Computed values

MACE-MPA-0 (machine-learned potential) run on AgAuGa2S8 [P-1, No. 2] finished: V/N = 20 Å3/atom
DFT (PBEsol) run on Cu2GaAlO4 [P-3m1, No. 164], biaxially strained by +1.6% in the (0001) plane, cell otherwise fixed (remark: doubtful) finished: average of the two in-plane principal stresses (tension taken as positive) = 4.955 GPa
PET-OMat-S (machine-learned potential) run on MnSnPb [Ima2, No. 46] finished: V/N = 22 Å3/atom
TASK run on AuC2N3 [Cmcm, No. 63] finished: effective mass of electrons = 0.30 m0